HSE06 gives Au$_\text{Ga}$ in hexagonal gallium(III) nitride (charge 0, spin 1, about Cs symmetry, nucleus: Ga with 4 N at 1.93 to 1.95 Å, 3.32 Å from the atom with the most spin, mean of 2 alike) (remark: the ground state is unsure; the isotropic part lacks core polarization) an A$_{iso}$(⁶⁹Ga) of -29.6 MHz and an anisotropic part (A∥ − a$_{iso}$)/2 of the ⁶⁹Ga hyperfine interaction of -0.53 MHz.
PBEsol on HSE06 geometries gives the (Vac$_\text{O}$ + In$_\text{Ga}$) complex in monoclinic gallia (charge +1, spin 1/2, on the Ga site with 4 O at a mean 1.84 Å and the O site with 3 Ga at a mean 1.91 Å, about Cs symmetry, nucleus: Ga with 5 O at 1.90 to 2.03 Å, 3.31 Å from the atom with the most spin, mean of 2 alike) (remark: this charge is never the stable one; the isotropic part lacks core polarization) an A$_{iso}$(⁶⁹Ga) of 83.6 MHz and an anisotropic part (A∥ − a$_{iso}$)/2 of the ⁶⁹Ga hyperfine interaction of 7.01 MHz.